Calculated properties

AsNbSe4, sheet, on the lattice of AsNbS4
functional: PBE
remark: doubtful
work function: 5.22 eV

V3SnS8, sheet
functional: PBEsol
work function: 5.67 eV

cobalt dibromide (CoBr2), two-dimensional crystal
functional: LDA
remark: doubtful
work function: 4.90 eV

HfSnS2Se2, two-dimensional crystal, using the TiSnS2Se2 cell parameters
functional: HSE06
remark: doubtful: this k-mesh is coarse for a metal
work function: 6.10 eV

ReMoS4, two-dimensional crystal
functional: PW91
work function: 4.54 eV

NbOS, sheet, +2.4% biaxial strain in its plane
functional: r2SCAN
remark: doubtful
work function: 6.18 eV

titanium diselenide (TiSe2), two-dimensional crystal
functional: PBE+SOC
work function: 5.27 eV

Hf2TaS2Se4, sheet
functional: PBE
work function: 5.03 eV

molybdenum diselenide (MoSe2), two-dimensional crystal
functional: HSE03
remark: doubtful: this k-mesh is coarse for a metal
work function: 4.54 eV

iron thiogallate (FeGa2S4), two-dimensional crystal, both in-plane lattice constants changed by +1.5%
functional: PBE
work function: 4.22 eV

MoReS2Se2, two-dimensional crystal
functional: PBE+SOC
remark: doubtful
work function: 4.04 eV

zinc nitride fluoride (Zn2NF), two-dimensional crystal
functional: PBE
remark: doubtful
work function: 3.74 eV